Calculated properties

Within r²SCAN, AgPdRhO4 (Imma) (remark: may be too low, without LO-TO splitting) is found to have an ω_max of 607 cm^-1.

Ca2BeGe2O7 (P-421m) was studied in r²SCAN, where its ω_max equals 887 cm^-1, its highest long-wavelength LO phonon frequency ωLO equals 887 cm^-1, its mean vibrational frequency equals 411 cm^-1, its first-moment Debye temperature equals 788 K, its largest gap in the vibrational density of states (VDOS) equals 79 cm^-1 and its zero-point vibrational energy equals 76.4 meV per atom.